Pt2CuIn (space group P4/mmm); DFT-r2SCAN; formation energy: -0.43 eV per atom